Computed values

formula  symmetry  system  functional  result
orthorhombic FeCo  Cmmm  uniaxial [001] strain of +0.75%  MEAM (force field)  elastic strain energy 0.445 meV atom⁻¹; σ_uniaxial (tensile > 0) 1.681 GPa
Na4SeSO8  F222  -3.6% uniaxial strain along [100], other dimensions held  r2SCAN  elastic strain energy 4.956 meV atom⁻¹; σ_uniaxial (tensile > 0) -3.500 GPa
Ba2ZrTiO6  P4/mmm  +1% uniaxial strain along [001]  r²SCAN+rVV10  elastic strain energy 1.178 meV atom⁻¹; σ_uniaxial (tensile > 0) 2.716 GPa
cubic CdMg3O4  Pm-3m  (110) in-plane biaxial strain of +2%  WC  elastic strain energy 8.193 meV atom⁻¹; avg. in-plane stress (+ = tension) 5.918 GPa
rhombohedral AlGaIn2O6  R3  uniaxial [1-100] strain of -0.75%  MACE-MPA-0 (machine-learned potential)  elastic strain energy 0.464 meV atom⁻¹; σ_uniaxial (tensile > 0) -1.802 GPa
inverse perovskite PbBa3O  Pm-3m  under biaxial strain of -2.4% in the (001) plane, other dimensions fixed  PBEsol  elastic strain energy 12.55 meV atom⁻¹; avg. in-plane stress (+ = tension) -2.728 GPa
monoclinic Zn3Cd2MgO6  Cm  (100) in-plane biaxial strain of +1.2%  MACE-MPA-0+D3(BJ) (machine-learned potential)  elastic strain energy 1.436 meV atom⁻¹; avg. in-plane stress (+ = tension) 1.430 GPa
trigonal Sn5SiGe6  P31m  +3% [1-100]/[11-20] shear strain  PET-OMAD-S (machine-learned potential)  elastic strain energy 1.947 meV atom⁻¹; shear stress 0.769 GPa
rhombohedral HgMgSe2  R3m  (0001) in-plane biaxial strain of +1.6%  MACE-MPA-0 (machine-learned potential)  elastic strain energy 3.630 meV atom⁻¹; avg. in-plane stress (+ = tension) 1.231 GPa
trigonal AlIn2AsSb2  P3m1  (0001) in-plane biaxial strain of -0.8%  PBEsol  elastic strain energy 1.206 meV atom⁻¹; avg. in-plane stress (+ = tension) -0.796 GPa
cubic perovskite AlLaO3  -  uniaxial [111] strain of +0.8%  r2SCAN  elastic strain energy 0.802 meV atom⁻¹; σ_uniaxial (tensile > 0) 3.171 GPa
monoclinic Ti5HfN6  C2/m  uniaxial [100] strain of +1.6%, laterally clamped  GFN1-xTB (tight binding)  elastic strain energy 3.126 meV atom⁻¹; σ_uniaxial (tensile > 0) 5.519 GPa